Crystal & Case & Method & Remark & E$_{ads}$ of the molecule (negative = bound) [eV] \\
\hline
clean Mo(110) & trimethylgallium adsorbed, 1.12 nm² supercell & optB88-vdW//r2SCAN+rVV10 & not checked against measurements; a lower, reacted state exists & -1.59 \\
bare Cu(111) & tetrakis(dimethylamido)hafnium adsorbed on a full inhibitor layer of hexafluoroacetylacetone (enol) (bound by Hhfac → C5HO2F6* + ½ H2; 2.7 per nm²), 1.48 nm² cell & r2SCAN+rVV10 & not checked against measurements & -0.64 \\
wurtzite CoO(0001) with 5.7 bridging OH per nm² (a model of native cobalt oxide) & bis(ethylcyclopentadienyl)ruthenium adsorbed on a full inhibitor layer of aniline (bound by aniline + OH* → C6H6N* + H2O; 3.6 per nm²), less one molecule per cell,, 1.40 nm² supercell & optB88-vdW//r2SCAN+rVV10 & not checked against measurements; includes a rearrangement of the surface; the reference layer relaxed to a lower form; this method nearly closes the oxide's gap & -1.37 \\
amorphous SiO2 with 4.1 OH per nm² & methoxo(methyl)bis(methylcyclopentadienyl)hafnium adsorbed on a full inhibitor layer of acetic acid (bound by AcOH + OH* → C2H3O2* + H2O; 3.4 per nm²), less one molecule per cell,, 1.45 nm² cell & rev-vdW-DF2//r2SCAN+rVV10 & not checked against measurements; one patch of a glass that a learned potential made; the slab has a lower form & -0.98 \\
amorphous Si$_3$N$_4$ film surface with NH$_2$ and NH site densities of 4.3 and 4.3 nm⁻², respectively & Hf(NO3)4 adsorbed on a full inhibitor layer of acetic acid (bound by AcOH + NH2* → C2H3O2* + NH3; 4.3 per nm²), less one molecule per cell,, 1.16 nm² supercell & optB88-vdW//r2SCAN+rVV10 & not checked against measurements; one patch of a glass that a learned potential made; the slab has a lower form & -1.51 \\
bare Ru(0001) & tricarbonyl(1,3-cyclohexadiene)ruthenium adsorbed on a full inhibitor layer of trimethoxy(propyl)silane (bound by Si(nPr)(OMe)3 → SiC6H15O3* + ½ H2; 1.9 per nm²), less one molecule per cell,, 1.57 nm² cell & rev-vdW-DF2//r2SCAN+rVV10 & not checked against measurements & -0.93 \\
bare TiN(100) & MoO2Cl2 adsorbed on a full inhibitor layer of ethanethiol (bound by EtSH → C2H5S* + ½ H2; 5.0 per nm²), 1.78 nm² cell & rev-vdW-DF2//r2SCAN+rVV10 & not checked against measurements & -0.24 \\
clean C54-TiSi$_2$(001) surface & MoO2Cl2 adsorbed on a full inhibitor layer of acetic acid (bound by AcOH → C2H3O2* + H*; 3.2 per nm²), 1.57 nm² supercell & r2SCAN+rVV10 & not checked against measurements; the slab has a lower form & -2.15 \\
OH-terminated amorphous Al$_2$O$_3$ (7.2 OH nm⁻²) & 1-octanethiol adsorbed, 2.22 nm² supercell & HSE06-D3(BJ)//r2SCAN+rVV10 & not checked against measurements; one patch of a glass that a learned potential made; the slab has a lower form & -1.41 \\
clean W(110) & HfCl4 adsorbed on a full inhibitor layer of iodoethane (bound by EtI → C2H4* + I* + ½ H2; 2.7 per nm²), 1.48 nm² supercell & rev-vdW-DF2//r2SCAN+rVV10 & not checked against measurements & -0.46 \\
OH-terminated amorphous HfO$_2$ (6.7 OH nm⁻²) & methoxo(methyl)bis(methylcyclopentadienyl)hafnium adsorbed on a full inhibitor layer of butylphosphonic acid (bound by BuPO3H2 + OH* → PC4H10O3* + H2O; 3.3 per nm²), 1.19 nm² supercell & ωB97M-V//r2SCAN+rVV10 & not checked against measurements; one patch of a glass that a learned potential made & -1.06 \\